First-principles data

Task: estimate the r²SCAN result for bulk ZnO (P63mc) in which manganese occupies 2.78% of the zinc positions (impurity density 1.2×10²¹ cm⁻³) (ordered neutral dopants, r2SCAN lattice parameters of the pristine host, site symmetry 3m) (remark: not checked against measurements).
Answer: mean Mn nearest-neighbour bond length 2.034 Å, minimum nearest-neighbor bond length d_min of Mn 2.031 Å, largest distance from Mn to a nearest neighbor 2.041 Å, Mn off-center displacement 0.00 Å, total spin moment per impurity 5 μ_B and mean NN distance d_NN of the replaced atom (undoped host) 1.973 Å